First-principles data

a short-circuited TiC(111)/Zn0.67Mg0.33O(0001)/TiC(111) capacitor with a wurtzite film and Ti-terminated electrodes (8 cation planes, zigzag-chain alloy, strained NaCl-structure TiC electrodes, single domain, cation planes numbered from the interface behind the polarization) was studied in r²SCAN+rVV10 (remark: not checked against measurements; the electrode is strained by up to 6.1%; an interface reacted), where its out-of-plane polar cation-anion offset in cation plane 7 equals 0.68 Å and its out-of-plane polar cation-anion offset in cation plane 8 equals -1.05 Å.

Within r²SCAN+rVV10, a short-circuited TiN(111)/Al0.67Sc0.33N(0001)/TiN(111) capacitor with a wurtzite film and Ti-terminated electrodes (8 cation planes thick, ordered alloy with zigzag chains of the rarer cation, rock-salt TiN strained to fit the film, single domain, with 1/3 F added for each outermost cation at its top interface, polarized toward the top interface, planes counted from the interface that the polarization points away from) (remark: not checked against measurements; the electrode is strained by up to 5.6%) is found to have an out-of-plane polar cation-anion offset in cation plane 7 of 0.51 Å and an out-of-plane polar cation-anion offset in cation plane 8 of 0.54 Å.

Within r²SCAN+rVV10, an MFM capacitor at V = 0 (film: Pca21 Hf0.5Zr0.5O2 (001), both electrodes: Mo (110)) (8 cation planes thick, ordered alloy, bcc Mo strained to fit the film, abrupt single-domain model, polarization counted from cubic fluorite, with V in place of all the outermost cations and 1/2 O added for each outermost cation at its top interface, polarized away from the top interface, planes counted from the interface that the polarization points away from) (remark: not checked against measurements) is found to have an out-of-plane polar cation-anion offset in cation plane 7 of 0.26 Å.

Within r²SCAN+rVV10, a short-circuited TiN(111)/ZrO2(001)/TiN(111) capacitor with a polar Pca2_1 film and Ti-terminated electrodes (8 cation planes thick, rock-salt TiN strained to fit the film, abrupt single-domain model, polarization counted from cubic fluorite, with 1 O added for each outermost cation at its top interface, polarized away from the top interface, planes counted from the interface that the polarization points away from) (remark: not checked against measurements) is found to have an out-of-plane polar cation-anion offset in cation plane 7 of 0.24 Å.

Within r²SCAN+rVV10, a shorted capacitor of tetragonal (P4mm) BaTiO3 (001) between Pt(001) electrodes (17 cation planes thick, ending in TiO2, fcc Pt strained to fit the film, abrupt single-domain model, with Al in place of all the outermost cations at its top interface, polarized toward the top interface, planes counted from the interface that the polarization points away from) (remark: not checked against measurements) is found to have an out-of-plane polar cation-anion offset in cation plane 7 of 0.11 Å, an out-of-plane polar cation-anion offset in cation plane 8 of 0.09 Å, an out-of-plane polar cation-anion offset in cation plane 9 of 0.11 Å, an out-of-plane polar cation-anion offset in cation plane 10 of 0.09 Å, an out-of-plane polar cation-anion offset in cation plane 11 of 0.11 Å and an out-of-plane polar cation-anion offset in cation plane 12 of 0.09 Å.

a short-circuited ZrN(111)/ZnO(0001)/ZrN(111) capacitor with a wurtzite film and Zr-terminated electrodes (8 cation planes thick, rock-salt ZrN strained to fit the film, single domain, planes counted from the interface that the polarization points away from) was studied in r²SCAN+rVV10 (remark: not checked against measurements; an interface reacted), where its out-of-plane polar cation-anion offset in cation plane 7 equals 0.73 Å and its out-of-plane polar cation-anion offset in cation plane 8 equals -2.01 Å.

a wurtzite AlN(0001) capacitor with shorted IrAl(110) electrodes (8 cation planes thick, CsCl-type IrAl strained to fit the film, abrupt single-domain model, polarized from bottom to top, with one N vacancy in the outermost layer at the top interface, one per 83 Å², neutral cell, planes counted from the interface that the polarization points away from) was studied in r²SCAN+rVV10 (remark: not checked against measurements; the electrode is strained by up to 5.8%), where its out-of-plane polar cation-anion offset in cation plane 7 equals 0.59 Å and its out-of-plane polar cation-anion offset in cation plane 8 equals 0.63 Å.

Within r²SCAN+rVV10, a short-circuited Au(001)/PbTiO3(001)/Au(001) capacitor with a tetragonal P4mm film (film of 17 cation planes ending in PbO, fcc Au taking the film's in-plane lattice, abrupt single-domain model, planes indexed from the interface with negative polarization bound charge) (remark: not checked against measurements; the electrode is strained by up to 5.7%) is found to have an out-of-plane polar cation-anion offset in cation plane 7 of 0.31 Å, an out-of-plane polar cation-anion offset in cation plane 8 of 0.25 Å, an out-of-plane polar cation-anion offset in cation plane 9 of 0.31 Å, an out-of-plane polar cation-anion offset in cation plane 10 of 0.25 Å, an out-of-plane polar cation-anion offset in cation plane 11 of 0.31 Å and an out-of-plane polar cation-anion offset in cation plane 12 of 0.25 Å.